Computed values

| Compound | Space group | System | Functional | Remark | Result |
|---|---|---|---|---|---|
| low quartz (SiO$_2$) | - | Zr$_{\mathrm{Si}}$–N$_{\mathrm{O}}$ center, charge +2, spin 1/2, about C1 symmetry, nucleus: Si with 4 O at 1.58 to 1.74 Å, 2.74 Å from the atom with the most spin | PBEsol on HSE06 geometries | the isotropic part lacks core polarization | ²⁹Si a$_{iso}$ 5.97 MHz; silicon-29 dipolar hyperfine coupling constant (A∥ − A$_{iso}$)/2 -1.10 MHz |
| Hf$_{0.5}$Zr$_{0.5}$O$_2$:Ho (Pca2₁, 6.25% cation-site substitution, 1.56% of O sites vacant for charge balance) | - | stress-free, one quasi-random Hf15Zr15Ho2O63 cell, lowest unconstrained path found for polarization reversal in 32 formula units | LDA | not checked against measurements | barrier height for polarization switching 34.1 meV per formula unit |
| Si$_{0.5}$Ge$_{0.5}$(100)-p(2×2) (clean, asymmetric-dimer model) | - | surface Ge atom (bonded to 3 Si, and to Ga of the adsorbate; 0.3 Å below the adsorbate-free surface's top heavy atom) beside reacted GaEt3 (split into C4H10Ga (on Ge) and C2H5 (on Si)), coverage 0.82 per nm² | r²SCAN+rVV10 | one random arrangement of the alloy; other products may be lower | min. Ge-Si bond distance 2.41 Å; Ge-Si bond length (max) 2.46 Å; germanium–gallium bond distance to the adsorbate 2.42 Å |
| gas-phase oxidative addition Cu(hfac) + SiH2Cl2 → CuH(SiHCl2)(hfac) | - | hfac: hexafluoroacetylacetonate | r²SCAN-D4//ωB97X-D3(BJ) | the same calculation in ωB97M-V missed its lab check on transition metals' reaction enthalpies; a species has a lower, rearranged form; a species is a high-lying triplet, not what would really form | H(products) − H(reactants) at 298 K 140.1 kJ/mol |
| ferroelectric LiNbO$_3$ | - | Pd$_{\mathrm{Nb}}$, in the growth that favours it most, with chemical potentials relative to the elements of -0.08 eV for Pd and -7.72 eV for Nb | r²SCAN with HSE06 band edges + a polaron self-interaction correction | not checked against measurements | defect formation energy of the 0 charge state for E$_F$ at the valence band edge 2.98 eV |
| monoclinic ZrO$_2$ | P2$_1$/c | substitutional vanadium on the Zr site, net spin 1 μB at charge +2 and 0 μB at charge +1 | HISS | the same atoms are lower as another defect; the host also self-traps holes; such barriers missed their lab check, and real ones can be far lower | classical barrier to hole trapping by the defect in charge state +1, from configuration-coordinate curves 0.04 eV; Marcus barrier for hole capture in charge state +1 0.04 eV |
| Ni$_2$Al$_3$ | P$\bar{3}$m1 | free-standing 0.84 nm diameter [0001] nanowire, 20 atoms per repeat, as Al12Ni8 | r²SCAN | not checked against measurements | energy ΔE above the bulk crystalline phase (T = 0 K) 0.851 eV per atom; effective surface energy γ$_{eff}$ at 0 K (excess energy per nominal area) 2.12 J m⁻² |
| reaction Hf(CH3O)(MeCp)2(CH3)* → Hf(CH3O)(MeCp)2* + CH3* on Si-terminated HfSi(210) (axes b < c < a) | - | - | RPBE//rev-vdW-DF2 | - | apparent activation energy relative to the gas-phase reactant 0.98 eV |
| HfO$_2$ (amorphous, bare surface) | - | O atom (in C5H7O2; bonded to C, and to Hf of the surface; one of 2 alike) of reacted acetylacetone (enol) (split into C5H7O2 (on Hf) and H (on O)), coverage 0.84 per nm² | r²SCAN ΔSCF on r²SCAN+rVV10 geometries | its lab check passed, but had no case like this; one small patch, and a learned potential made the glass; other products may be lower | binding energy E$_b$ of the oxygen 1s level with respect to the vacuum level of the surface without adsorbates (calibrated to one measured line) 537.61 eV; O 1s binding energy shift relative to the substrate peak 2.00 eV; O 1s CLS in the initial-state approximation, relative to the substrate peak 1.29 eV; O 1s core-level shift from the substrate line (final-state part only) 0.71 eV |
| aqueous-phase silicon–nitrogen bond scission by H$_2$PO$_4$⁻ in silicon oxynitride modeled as the Si(OSiH$_3$)$_3$-NHSiH$_3$ cluster | - | 3 further explicit waters, etchant at 1 mol/L, associative path | ωB97M-V/C-PCM//B3LYP-D4 | this method missed its lab check; ωB97M-V's Si-N barriers are far below those from measured etch rates | Gibbs free energy barrier at 25 °C (largest rise from the reactants or any preceding minimum) 68.0 kJ/mol; common logarithm of the transition-state theory (TST) rate per bond per second in 1 molar etchant at 25 °C 0.9 |
| gas-phase ion-pair formation e⁻ + MoOCl(NEtMe) → MoOCl⁻ + NEtMe⁺ (rearranged) + e⁻ | - | - | CCSD(T)//ωB97X-D3(BJ) | not checked against measurements; some of this molecule's thresholds have a large triples correction; a ground state's spin is unsure | thermodynamic threshold energy at 0 K 7.15 eV |
| amorphous In-Ga-Zn oxide (In:Ga:Zn = 1:4:1) | - | O atom (bonded to 3 Ga and 1 Zn; 3.77 Å from the defect) at an O vacancy holding two H (charge +2; as one H on metal and a hydroxyl; the missing O was bonded to 2 Ga and 1 Zn; nearest metals Ga at 1.8 Å, Ga at 1.9 Å, Zn at 2.6 Å, Ga at 2.9 Å and Ga at 3.7 Å) | LAK on r²SCAN geometries | such values missed their lab check; a learned potential made the glass | ¹⁷O quadrupolar coupling constant C_Q -3.53 MHz |
| W(NtBu)2(NMe2)2 adsorbed on fluorinated rutile TiO2(110), with 5.2 terminal F and 5.2 bridging F per nm² | - | coverage 0.65 per nm², intact | r²SCAN+rVV10 | the gap nearly closes, so it's sensitive to the cell and method; the surface is metastable, as it has a lower form | distortion energy of the surface on adsorption 1.95 eV; adsorbate strain energy (distortion/interaction analysis) 2.30 eV; E$_{int}$ between the deformed adsorbate and surface -5.72 eV; adsorption energy contribution from nonlocal vdW correlation -0.91 eV |
| rutile GeO$_2$ | - | As$_{\mathrm{Ge}}$, net spin 1 μB at charge 0 and 0 μB at charge -1 | HSE06 | one charge is never the lowest (negative U); from an extrapolated curve; such values missed their lab check | Franck–Condon relaxation energy in charge state -1 after a vertical transition from charge state 0 1.01 eV; mean number of phonons emitted (Huang–Rhys factor) on relaxing in charge state -1 from the charge 0 geometry 14 |
| amorphous multicomponent oxide with In, Ga and Zn cations in a mole ratio of 1:3:2 | - | Zn atom (bonded to 4 O at 1.89 to 2.11 Å), defect-free, quenched sample 8 | HSE06 on r²SCAN geometries | such values missed their lab check; a learned potential made the glass | ⁶⁷Zn quadrupolar coupling constant C_Q -23.7 MHz |
| amorphous In-Ga-Zn oxide (In:Ga:Zn = 5:1:6) | - | Zn atom (bonded to 4 O; 3.79 Å from the defect) at an O vacancy holding one H (charge -1; as H on metal; the missing O was bonded to 1 In, 1 Ga and 2 Zn; nearest metals Ga at 1.5 Å, Zn at 1.9 Å, In at 2.0 Å, Zn at 2.7 Å and Zn at 2.8 Å) | r²SCAN | such values missed their lab check; a learned potential made the glass; it may ionize in a larger cell; metals trap two of the electrons, and in HSE06 such forms are almost never as stable as charge +1 | ⁶⁷Zn quadrupolar coupling constant C_Q 19.6 MHz; η$_Q$ 0.57 |
| non-crystalline In-Zn oxide of metal composition In:Zn = 1:3 | - | O atom (bonded to 1 In and 3 Zn; 2.49 Å from the defect) at an O vacancy holding one H (charge -1; as H on metal; the missing O was bonded to 2 In and 2 Zn; nearest metals Zn at 1.9 Å, In at 1.9 Å, Zn at 2.1 Å, In at 2.4 Å and Zn at 2.7 Å) | HSE06 on r²SCAN geometries | such values missed their lab check; a learned potential made the glass; it may ionize in a larger cell; metals trap two of the electrons, and in HSE06 such forms are almost never as stable as charge +1; the sign means little, as η is near 1 | ¹⁷O quadrupolar coupling constant C_Q -1.02 MHz |
| amorphous multicomponent oxide with In, Ga and Zn cations in a mole ratio of 1:1:4 | - | O atom (of those within 4 Å) whose 1s level changes most at an O vacancy (charge +2) | HSE06 on r²SCAN geometries | such values missed their lab check; a learned potential made the glass; some sites include a lasting rearrangement of the glass | magnitude of the ¹⁷O quadrupole coupling constant C_Q (e²qQ/h), mean of 4 sites bonded to 4 Zn 1.71 MHz |
| reaction cyclo[C(CC)CHCHCHCH]* → CHCHCHCHCCC* on Mo(110) precovered with 10.7 O per nm² | - | 1.12 nm² cell | RPBE//rev-vdW-DF2 | the layer has a lower arrangement that the search missed; the barrier may be far too high, as the path may not begin at the reactant's lowest pose; the layer rearranges into a higher form than its reference, and a lower one may exist | ΔE$_a$,app (covered − clean), with gas-phase reference states 3.57 eV |
| Si | - | vanadium at an interstitial site next to substitutional Au, charge +1, spin 1/2, about C2v symmetry, nucleus: Si with 3 Si at 2.33 to 2.36 Å and 1 Au at 2.40 Å, 4.65 Å from the atom with the most spin, mean of 2 alike | DD-PBE0 on HSE06 geometries | the ground state is unsure; may be spin-contaminated; rough, as it's sensitive to the k-mesh; the isotropic part lacks core polarization | ²⁹Si a$_{iso}$ 65.5 MHz; silicon-29 dipolar hyperfine coupling constant (A∥ − A$_{iso}$)/2 18.9 MHz |
| bare Ta(110) surface | - | reaction F* + SiF3* → SiF4 (ligand's removal by a reducing agent's fragment; following SiF4 → SiF3* + F*; the grafted Si is bonded to three Ta of the surface), 1.23 nm² cell | rev-vdW-DF2//r²SCAN+rVV10 | not checked against measurements; a higher saddle may lie on the way; its electronic state is in doubt; other bonds change too | overall activation energy, largest rise from any state to a later one, with desorption included 1.81 eV |
| alpha-Al$_2$O$_3$ | - | Zn$_{\mathrm{Al}}$–C$_{\mathrm{O}}$ center, charge 0, spin 1/2, about C1 symmetry, nucleus: O with 3 Al at 1.82 to 2.03 Å and 1 Zn at 2.11 Å, 2.55 Å from the atom with the most spin | PBEsol on HSE06 geometries | this charge is never the stable one | isotropic ¹⁷O hyperfine constant A$_{iso}$ -32.0 MHz; A$_{dip}$(¹⁷O) (A∥ = A$_{iso}$ + 2A_dip) -12.6 MHz; nuclear quadrupole coupling constant of ¹⁷O 1.54 MHz; site spin magnetisation (Voronoi-cell integration) 0.080 electrons |
| non-crystalline In-Ga oxide of metal composition In:Ga = 1:5 | - | 12 O atoms (those within 4 Å of the defect) at an O vacancy (charge +2; the missing O was bonded to 1 In and 2 Ga; nearest metals In at 2.3 Å, Ga at 2.5 Å, Ga at 2.9 Å, Ga at 3.1 Å and Ga at 3.3 Å) | r²SCAN | not checked against measurements; a learned potential made the glass; includes a lasting rearrangement of the glass; without the cell's charged background, about 0.2 eV higher per unit of positive charge | average defect-induced change in the initial-state O 1s binding energy of the same atoms -0.11 eV |
| MgO | - | N$_{\mathrm{O}}$–B$_{\mathrm{Mg}}$ center, charge -2, atom: B with 1 N at 1.34 Å and 4 Mg at 2.50 to 2.51 Å, part of the defect | r²SCAN ΔSCF | such values missed their lab check, which had only other elements | B 1s core-level binding energy shift relative to substitutional B on the Mg site in charge state +1 -6.78 eV; initial-state component of the B 1s XPS chemical shift, referenced to boron substituting for magnesium in the +1 charge state -5.96 eV; final-state contribution to the B 1s core-level shift relative to B on the Mg site in charge state +1 -0.82 eV |
| TaC | Fm$\bar{3}$m | Be$_{\mathrm{C}}$ | RPBE on r²SCAN geometries | not checked against measurements | defect formation energy of dissolved Be, carbon chemical potential from diamond, Be from its bulk 1.77 eV |
| GaN | - | Vac$_{\mathrm{N}}$–Cd$_{\mathrm{Ga}}$ center, charge +1, spin 1/2, about Cs symmetry, nucleus: Ga with 4 N at 1.89 to 1.96 Å, 3.18 Å from the atom with the most spin | DD-PBE0 on HSE06 geometries | this charge is never the stable one; rough, as it's sensitive to the k-mesh; the isotropic part lacks core polarization | A$_{iso}$(⁶⁹Ga) 19.9 MHz; axial hyperfine coupling constant b of ⁶⁹Ga (with A∥ = a + 2b) 0.83 MHz |
| RuAl | Pm$\bar{3}$m | randomly placed Sn atoms on Al sites, 11.8 per 100 lattice sites, or 24% of the Al sites, atoms at rest, averaged over directions | LDA + Kubo-Greenwood on PBEsol geometries | the extrapolation to zero broadening is over 20% unsure | ρ$_0$ 2.8 μΩ-cm; residual electrical resistivity normalized by defect concentration 0.24 μΩ cm per % of sites |
| one additional Ar atom incorporated in an amorphous WSi$_2$ matrix | - | in one cell, at the most stable site, with nearby atoms Si 2.72, Si 2.78, Si 2.86, Si 2.92, Si 3.05, Si 3.13, Si 3.37, W 3.37, Si 3.40, Si 3.42, Si 3.43, W 3.44, W 3.63, W 3.70, W 3.72, W 3.73, W 4.07, W 4.19 Å away, without zero-point energy | RPBE on rescaled r²SCAN geometries | not checked against measurements; a site's energy may be too low, if the glass itself settled; a most stable site has a host atom moved to another place, and a lower one may have been missed; a learned potential made the glass | minimum solution energy per Ar atom, referenced to gaseous Ar 4.00 eV |
| transition state for the gas-phase protolysis reaction HfCl$_3$I + HI → HfCl$_2$I$_2$ + HCl | - | singlet path | ωB97X-D3(BJ) | - | absolute value of the imaginary frequency 456 1/cm; sum of Hirshfeld atomic charges Σq over the fragment from reactant 1 -0.06 e |
| amorphous Ga-Zn oxide (Ga:Zn = 1:5) | - | Zn atom (bonded to 4 O; 2.42 Å from the defect) at an O vacancy (charge +2; the missing O was bonded to 1 Ga and 3 Zn; nearest metals Zn at 2.2 Å, Zn at 2.4 Å, Zn at 2.8 Å, Ga at 2.9 Å and Ga at 3.1 Å) | r²SCAN | not checked against measurements; a learned potential made the glass; includes a lasting rearrangement of the glass; without the cell's charged background, about 0.2 eV higher per unit of positive charge; with the core hole its sign may differ | initial-state Zn 1s core-level shift (CLS) from the mean Zn binding energy in the defect-free film 0.26 eV; initial-state Zn 1s core-level shift (CLS) from the same atom's binding energy in the pristine structure 0.20 eV |
| adsorbed BH$_2$ on Ir(211) with preadsorbed F at 14.6 atoms/nm² | - | 1.09 nm² cell | optB88-vdW//rev-vdW-DF2 | the same calculation in rev-vdW-DF2 missed its lab check on clean surfaces; the layer rearranges into a higher form than its reference, and a lower one may exist; an adsorbed state may be short-lived; the layer has a lower arrangement that the search missed | adsorption energy difference from the bare surface (positive if weaker) 0.62 eV |
| RhSi | Pnma | free-standing 0.77 nm thick (010) film, 5 atomic layers, 300 K, current along [001] | RPBE on rescaled r²SCAN geometries | not checked against measurements; functionals differ widely on its moments | ballistic Landauer conductance per width 3.02 G₀/nm; area-normalized ballistic conductance 0.299 ×10¹⁵ S/m²; ratio of ballistic conductance per cross-sectional area to that of the bulk 1.32; conductivity relative to bulk at the same constant relaxation time 0.900 |